First-principles data

BiPd2Te3 (space group No. 8) | vdW-DF-cx | formation energy -0.33 eV per atom
Be3AsN (space group No. 221) | r²SCAN | formation energy -0.24 eV per atom
Ca4MgSn3 (space group No. 140) | r²SCAN | formation energy -0.71 eV per atom
NaBi3Se5 (space group No. 12) | r²SCAN+rVV10 | formation energy -0.61 eV per atom
CoOs3As8 (space group No. 10) | r²SCAN | formation energy -0.27 eV per atom
Hf7Ta5N18 (space group No. 143) | r²SCAN | formation energy -1.49 eV per atom
Ba3HfO5 (space group No. 38) | r²SCAN | formation energy -3.26 eV per atom
SrV10O15 (space group Cmce) | r²SCAN+U | formation energy -2.54 eV per atom
VZn (space group No. 129) | r²SCAN | formation energy 0.03 eV per atom
Zr5NiSb3 (space group P63/mcm) | r²SCAN | formation energy -0.80 eV per atom
SrTa2O6 (strontium metatantalate) (space group No. 83) | r²SCAN | formation energy -3.25 eV per atom
LuAlTeS2 (space group No. 164) | HSE06+D3 | formation energy -1.47 eV per atom
Ba3Si2O7 (space group P21/c) | r²SCAN | formation energy -3.23 eV per atom
MoPtSi (space group No. 62) | r²SCAN | formation energy -0.50 eV per atom
NaAgF2 (space group No. 166) | r²SCAN+rVV10 | formation energy -2.06 eV per atom
WSiO5 (space group No. 85) | r²SCAN | formation energy -2.59 eV per atom
TiMo6S14Br12 (space group R-3m) | r²SCAN+D4 | formation energy -0.79 eV per atom
TlBi5B10O24 (space group No. 6) | HSE06+D3 | formation energy -2.02 eV per atom
KSn2I4Br (space group I4/mcm) | r²SCAN | formation energy -0.88 eV per atom
BaBeNH3 (space group Pnma) | r²SCAN | formation energy -0.67 eV per atom
PbBiCuO2Se (space group No. 129) | r²SCAN+rVV10 | formation energy -0.93 eV per atom
NiVTcO7 (space group No. 198) | r²SCAN+U+rVV10 | formation energy -1.65 eV per atom
YScSb (space group No. 129) | r²SCAN+rVV10 | formation energy -1.03 eV per atom
NaHg2GaTe4 (space group No. 121) | r²SCAN+rVV10 | formation energy -0.41 eV per atom